{"formula": "AsCu3S2Se2", "sg": "C2, #5", "case": "holes", "xc": "r2SCAN + SOC", "remark": "The undoped crystal's own electrons and holes change the coefficient by 10 μV/K or more up to 10²¹ per cm³ at 300 K, up to 10²¹ at 600 K and up to 10²¹ at 900 K, and the second set's often at heavier doping and lower temperature too. Those values hang on the overlap, and on giving electrons and holes the same relaxation time. r2SCAN can close a real gap. HSE06 gives these bands a gap of 0.21 eV", "thermoelectric power at 300 K and a carrier density of 1e+18 cm⁻³ [uV/K]": 29, "thermoelectric power at 300 K and a carrier density of 1e+19 cm⁻³ [uV/K]": 29, "thermoelectric power at 300 K and a carrier density of 1e+20 cm⁻³ [uV/K]": 33, "thermoelectric power at 300 K and a carrier density of 1e+21 cm⁻³ [uV/K]": 39}
{"formula": "Sr6TiO8", "sg": "Fm-3m", "case": "holes", "xc": "r2SCAN + SOC", "thermoelectric power at 300 K and a carrier density of 1e+18 cm⁻³ [uV/K]": 733, "thermoelectric power at 300 K and a carrier density of 1e+19 cm⁻³ [uV/K]": 534, "thermoelectric power at 300 K and a carrier density of 1e+20 cm⁻³ [uV/K]": 337, "thermoelectric power at 300 K and a carrier density of 1e+21 cm⁻³ [uV/K]": 146}
{"formula": "AsInSe", "sg": "Pnma, #62", "case": "holes", "xc": "r2SCAN + SOC", "remark": "The undoped crystal's own electrons and holes change the coefficient by 10 μV/K or more up to 10¹⁸ per cm³ at 900 K, and the second set's often at heavier doping and lower temperature too. Those values hang on the gap, and on giving electrons and holes the same relaxation time. r2SCAN usually makes a gap too narrow. HSE06 gives these bands a gap of 1.22 eV", "thermoelectric power at 300 K and a carrier density of 1e+18 cm⁻³ [uV/K]": 521, "thermoelectric power at 300 K and a carrier density of 1e+19 cm⁻³ [uV/K]": 327, "thermoelectric power at 300 K and a carrier density of 1e+20 cm⁻³ [uV/K]": 166, "thermoelectric power at 300 K and a carrier density of 1e+21 cm⁻³ [uV/K]": 49}
{"formula": "barium trimolybdate", "sg": "P2_1/c, #14", "case": "holes", "xc": "HSE06 + SOC", "remark": "The holes are so heavy that they may hop rather than move in bands, which the calculation assumes", "thermoelectric power at 300 K and a carrier density of 1e+18 cm⁻³ [uV/K]": 776, "thermoelectric power at 300 K and a carrier density of 1e+19 cm⁻³ [uV/K]": 578, "thermoelectric power at 300 K and a carrier density of 1e+20 cm⁻³ [uV/K]": 379, "thermoelectric power at 300 K and a carrier density of 1e+21 cm⁻³ [uV/K]": 181}
{"formula": "Br5KPb2", "sg": "I4/mcm, #140", "case": "negative charge carriers (e⁻)", "xc": "HSE06 + SOC", "thermoelectric power at 300 K and a carrier density of 1e+18 cm⁻³ [uV/K]": -516, "thermoelectric power at 300 K and a carrier density of 1e+19 cm⁻³ [uV/K]": -319, "thermoelectric power at 300 K and a carrier density of 1e+20 cm⁻³ [uV/K]": -135, "thermoelectric power at 300 K and a carrier density of 1e+21 cm⁻³ [uV/K]": -45}
{"formula": "perovskite neodymium scandate", "case": "negative charge carriers (e⁻)", "xc": "HSE06 hybrid DFT", "thermoelectric power at 300 K and a carrier density of 1e+18 cm⁻³ [uV/K]": -683, "thermoelectric power at 300 K and a carrier density of 1e+19 cm⁻³ [uV/K]": -485, "thermoelectric power at 300 K and a carrier density of 1e+20 cm⁻³ [uV/K]": -291, "thermoelectric power at 300 K and a carrier density of 1e+21 cm⁻³ [uV/K]": -131}
{"formula": "AgHg2InTe4", "sg": "I-42m, #121", "case": "negative charge carriers (e⁻)", "xc": "HSE06 + SOC", "thermoelectric power at 300 K and a carrier density of 1e+18 cm⁻³ [uV/K]": -104, "thermoelectric power at 300 K and a carrier density of 1e+19 cm⁻³ [uV/K]": -38}
{"formula": "La2Zr2O5Se2", "sg": "I4/mmm", "case": "electrons", "xc": "HSE06 + SOC", "thermoelectric power at 300 K and a carrier density of 1e+18 cm⁻³ [uV/K]": -458, "thermoelectric power at 300 K and a carrier density of 1e+19 cm⁻³ [uV/K]": -263, "thermoelectric power at 300 K and a carrier density of 1e+20 cm⁻³ [uV/K]": -110, "thermoelectric power at 300 K and a carrier density of 1e+21 cm⁻³ [uV/K]": -34}